First-principles data

Formula & Space group & Case & Method & Result \\
\hline
SrIrAl5 & P4/mmm & - & r²SCAN & reflectance (450 nm) 53 %; reflectance (550 nm) 57 %; reflectance (633 nm) 58 %; reflectance (650 nm) 57 % \\
Mo1 Rh3 Zn2 & P4/mmm, No. 123 & - & r²SCAN & shear modulus 94.9 GPa; Young's modulus 249 GPa; Poisson ratio 0.31; density 10.8 g/cm³; hydrostatic bulk modulus 221 GPa; universal anisotropy index 1.3 \\
Au1 Ga2 La1 Rh1 & P4/nmm, No. 129 & - & r²SCAN & reflectance (450 nm) 51 %; reflectance (550 nm) 57 %; reflectance (633 nm) 55 %; reflectance (650 nm) 55 % \\
Ag1 Cu1 S4 Sb1 & Imma, No. 74 & 121Sb nuclear gamma resonance (NGR) spectrum & r²SCAN & isomer shift against InSb (Sb) 0.80 mm/s; quadrupole coupling (Sb) 0.92 mm/s; field gradient Vzz (Sb) -2.10 ×10²¹ V/m² \\
Ni2AuSn & Fm-3m & - & r²SCAN & states at Fermi level with spin-orbit coupling 0.50 per eV per atom \\
Mn1 Pt6 Zn1 & P4/mmm, No. 123 & - & r²SCAN & interband ε2 (3 eV) 14; interband ε2 (5 eV) 4.9 \\
Ge1 O6 Pt1 Sr1 & P-31c, No. 163 & - & HSE06 & calculated least direct gap 0.45 eV \\
C9H10Br3NO & P-1, No. 2 & - & r2SCAN+SOC & valence spin splitting 0.00 meV; valence spin splitting coefficient α 0.00 eV Å; conduction spin splitting 0.00 meV; conduction spin splitting coefficient α 0.00 eV Å \\
S1 Se1 Si1 & C2/m, No. 12 & - & r2SCAN+SOC & valence spin splitting 0.00 meV; valence spin splitting coefficient α 0.00 eV Å; conduction spin splitting 0.00 meV; conduction spin splitting coefficient α 0.00 eV Å \\
ordered Ba0.5Ca0.5Sn3 & P-6m2, No. 187 & - & r²SCAN & shear modulus 12.5 GPa; Young's modulus 33.6 GPa; Poisson ratio 0.34; density 6.16 g/cm³; hydrostatic bulk modulus 35.1 GPa; universal anisotropy index 0.37 \\
Nb1 O5 Ta1 & Cc, No. 9 & - & r²SCAN & bulk over shear modulus 2.41; longitudinal sound speed 5.23 km/s; transverse sound speed 2.70 km/s; mean sound speed 3.02 km/s; Debye temperature 383 K; minimum lattice thermal conductivity 1.1 W/(m K) \\
C11H12N4O3S & P-1 & - & r2SCAN+rVV10 & elastic constant (C44) 6.8 GPa; elastic constant (C55) 9.1 GPa; elastic constant (C66) 8.4 GPa; elastic constant (C14) 0.8 GPa; elastic constant (C15) 5.4 GPa; elastic constant (C16) 4.0 GPa \\